Simulation summary

crystal & space group & system & theory & result \\
\hline
Ga3Zr & No. 139 & (100) face, film thickness 9.7 Å & DFT (PBE) & surface energy 1.45 J/m² \\
SnBaS2 & - & (010) surface slab, ≈12 Å thick, Ba → Ca substitution at the outermost Ba sites & DFT (PBEsol) & mean distance to the nearest neighbour 2.646 Å; height between the outermost atoms 8.848 Å; distance from a replaced site to the nearest atom of the rest of the film 2.671 Å \\
AlB2-type NbB2 & P6/mmm & neutral B interstitial, 24-atom cell & AM05 & density of states within about 0.4 eV of the Fermi level 0.295 states/eV per atom \\
InScSb2Te6 & - & neutral Vac_Te center (site 3 of 6) in a sheet, periodic cell with 20 atoms & DFT (PBEsol) & height between the outermost atoms 7.446 Å; mean outward shift of the defect site's first shell of neighbours -0.039 Å; largest shift of a host atom 0.419 Å \\